Calculations on a (010)-oriented orthorhombic ThReB4 surface (Cmmm, No. 65) (terminated by Th over 2 B) with DFT-r2SCAN yield a surface energy per unit area of 2.36 J/m2.